First-principles data

Compound, Case, Functional, Remark, Harmonic wavenumber [cm-1]
(2×1) reconstruction of clean Si(001), "band of the Si-C stretch of CH3 bonded to Si (mixed with the wag of SiH2 bonded to C and Ge; one mode per cell) at the reacting site after the step SiH3CH3(g) → SiH2CH3* + H* (at neighbouring atoms of two dimers in one row (bare Ge and bare Ge)), cell covering 2.4 square nanometres", rev-vdW-DF2, the product may have lower forms, 683
α-cristobalite SiO2(101) surface with 4.9 single silanol groups per nm², "band of the O-H stretch of weakly hydrogen-bonded OH bonded to Si (one mode per cell) at the reacting site after the step O-HfCl3* + H2S → O-HfCl2(SH)* + HCl (earlier: HfCl4 binds at O-H and loses Cl as HCl), cell covering 1.6 square nanometres", rev-vdW-DF2, such values missed their lab check in r2SCAN+rVV10; the product may have lower forms, 3251